{"compound": "Ag3Sn4", "space_group": "C2/m", "system": "(001)-oriented surface, 11.1 Å film", "method": "DFT-LDA", "work function [eV]": 4.45}